{"formula": "monoclinic SnBa3P3", "sg": "#14", "case": "at a temperature of 300 K", "xc": "r2SCAN+rVV10", "lattice thermal conductivity within one 100 nm grain (a) [W/(m K)]": 0.58, "lattice thermal conductivity within one 100 nm grain (b) [W/(m K)]": 0.56, "lattice thermal conductivity within one 100 nm grain (c) [W/(m K)]": 0.73}
{"formula": "BaNiTeO6", "sg": "P312", "case": "at 600 K", "xc": "r2SCAN+U", "lattice thermal conductivity within one 100 nm grain (a) [W/(m K)]": 4.4, "lattice thermal conductivity within one 100 nm grain (b) [W/(m K)]": 4.4, "lattice thermal conductivity within one 100 nm grain (c) [W/(m K)]": 1.9}
{"formula": "Tm2SiO5", "sg": "P21/c", "case": "at 300 K", "xc": "DFT-r2SCAN", "lattice thermal conductivity within one 100 nm grain (a) [W/(m K)]": 1.9, "lattice thermal conductivity within one 100 nm grain (b) [W/(m K)]": 3.0, "lattice thermal conductivity within one 100 nm grain (c) [W/(m K)]": 3.1}
{"formula": "delafossite AgCrO2", "sg": "R-3m", "case": "at 300 K", "xc": "r2SCAN+U", "lattice thermal conductivity within one 100 nm grain (a) [W/(m K)]": 34, "lattice thermal conductivity within one 100 nm grain (b) [W/(m K)]": 34, "lattice thermal conductivity within one 100 nm grain (c) [W/(m K)]": 20}